DFT results

Within r2SCAN, Al2Cu4Ti3 in P-3m1, No. 164 is found to have a total magnetic moment per atom of 0.20 μB/atom. A (10-10)-oriented slab of Fe4MoTa (thickness ≈ 8 Å, Ru substituted for the outermost Fe) was studied in r2SCAN (remark: doubtful), where its total magnetic moment per atom equals 1.28 μB/atom. Within TM, CrIrTiZn(1 1 0) in F-43m, No. 216 (10.7 Å thick film) is found to have a total magnetic moment per atom of 0.67 μB/atom. ScCo4Sb2 in P42/mnm was studied in HSE06, where its total magnetic moment per atom equals 0.98 μB/atom.